Calculated properties

* Hf4S4Te3Se, two-dimensional structure: PBEsol (remark: doubtful: the cell and its end members may not have kept one structure) E_mix (reference: HfSTe and HfSSe sheets of the same type) 1.348 meV atom⁻¹